YFe2Ge2(103) slab (I4/mmm, no. 139) | r²SCAN (remark: on (103), with the saddle 0.09 eV below the gas) | kinetic barrier to dissociative adsorption of H2O gas with the r2SCAN meta-GGA: 0.00 eV
Pt2BiSb(10-10) slab (P-6m2, no. 187) | r2SCAN+rVV10 | surface formation energy: 0.9 J m⁻²